Computed values

formula & system & theory & remark & result \\
\hline
an O vacancy near the interface of amorphous Al2O3 on β-Ga2O3(-201) & 0.8 Å into the β-Ga2O3 from interface 2, total charge +1, reaction: H in the O vacancy → the vacancy + H on a nearby anion & r2SCAN + harmonic transition-state theory & one path at one site in one model; only H's modes are counted; no tunnelling; not checked against measurements & deuterium kinetic isotope effect (k$_{H}$/k$_{D}$) on the forward rate constant at 125 °C 1.6; deuterium kinetic isotope effect (k$_{H}$/k$_{D}$) on the forward rate constant at 400 °C 1.5; KIE (k$_{H}$/k$_{D}$) of the reverse reaction at 125 °C 4.1; KIE (k$_{H}$/k$_{D}$) of the reverse reaction at 400 °C 2.5 \\
regular Si–O bond near the SiO$_{2}$/Si$_{0.5}$Ge$_{0.5}$(001) interface, with the Si$_{0.5}$Ge$_{0.5}$ strained to Si & 0.6 Å into the Si0.5Ge0.5 from interface 1, total charge 0, reaction: Si-O + H2O → Si-OH + H-O & r2SCAN + harmonic transition-state theory & one path at one site in one model; only H's modes are counted; no tunnelling; not checked against measurements & deuterium kinetic isotope effect (k$_{H}$/k$_{D}$) on the forward rate constant at 125 °C 3.9; deuterium kinetic isotope effect (k$_{H}$/k$_{D}$) on the forward rate constant at 400 °C 2.5; KIE (k$_{H}$/k$_{D}$) of the reverse reaction at 125 °C 3.5; KIE (k$_{H}$/k$_{D}$) of the reverse reaction at 400 °C 2.3 \\
O vacancy near the interface in HfO$_{2}$/SiO$_{2}$/Si(110) & 0.5 Å into the amorphous SiO2 from interface 1, the upper (110) face of Si against SiO2, total charge 0, reaction: Si-Si + HF → Si-F + H-Si & r2SCAN + harmonic transition-state theory & one path at one site in one model; only H's modes are counted; no tunnelling; not checked against measurements & deuterium kinetic isotope effect (k$_{H}$/k$_{D}$) on the forward rate constant at 125 °C 2.8; deuterium kinetic isotope effect (k$_{H}$/k$_{D}$) on the forward rate constant at 400 °C 2.0; KIE (k$_{H}$/k$_{D}$) of the reverse reaction at 125 °C 2.0; KIE (k$_{H}$/k$_{D}$) of the reverse reaction at 400 °C 1.7 \\
near-interface dangling-bond defect on a Si atom bonded to three O atoms, in SiO$_{2}$ on (111) silicon (model 2) & 1.2 Å into the amorphous SiO2 from interface 1, total charge 0, reaction: Si• + H2 → Si-H + H & r2SCAN + harmonic transition-state theory & one path at one site in one model; only H's modes are counted; no tunnelling; the same calculation in HSE06 missed its lab check & deuterium kinetic isotope effect (k$_{H}$/k$_{D}$) on the forward rate constant at 125 °C 5.0; deuterium kinetic isotope effect (k$_{H}$/k$_{D}$) on the forward rate constant at 400 °C 3.0; KIE (k$_{H}$/k$_{D}$) of the reverse reaction at 125 °C 2.3; KIE (k$_{H}$/k$_{D}$) of the reverse reaction at 400 °C 1.8 \\
trivalent Si center back-bonded to two N atoms and one O atom near the Si(001)/Si$_{4}$O$_{5}$N$_{2}$ interface & 1.9 Å into the amorphous Si4O5N2 from interface 1, total charge 0, reaction: Si• + H2S → Si-SH + H & r2SCAN + harmonic transition-state theory & one path at one site in one model; only H's modes are counted; no tunnelling; not checked against measurements & deuterium kinetic isotope effect (k$_{H}$/k$_{D}$) on the forward rate constant at 125 °C 4.5; deuterium kinetic isotope effect (k$_{H}$/k$_{D}$) on the forward rate constant at 400 °C 2.4 \\